{"compound": "Zr(NMe2)4 adsorbed on hydroxylated monoclinic ZrO2(-111), with 4.5 bridging OH per nm²", "system": "coverage 0.75 per nm², intact", "method": "r2SCAN+rVV10", "remark": "a bond of the surface opens", "shortest bond length between an N atom of the adsorbate and an Zr atom of the surface [Å]": 2.41, "shortest bond length between an Zr atom of the adsorbate and an O atom of the surface [Å]": 2.19, "d_min(H···N) for O-H···N hydrogen bonds donated by the surface [Å]": 1.94, "largest Zr-N bond length change upon adsorption [Å]": 0.280, "largest C-N bond length change upon adsorption [Å]": 0.028, "largest C-H bond length change upon adsorption [Å]": -0.012}